crystal & functional & d(C–C) at the saddle point for the bond being cleaved [Å] & magnitude of the imaginary vibrational wavenumber at the saddle point, slab kept rigid [cm-1] & total net Bader charge of the adsorbed species in the TS geometry [e] & E_ZPE(TS) − E_ZPE(IS) [eV] \\
\hline
the reaction CCCC* → 2 C2* on Rh(211) & rev-vdW-DF2 & 2.00 & 544 & -1.16 & -0.06 \\